Calculated properties

Within r2SCAN, Hf2TiS6 (P-31m) is found to have a high-frequency dielectric constant of 9.49.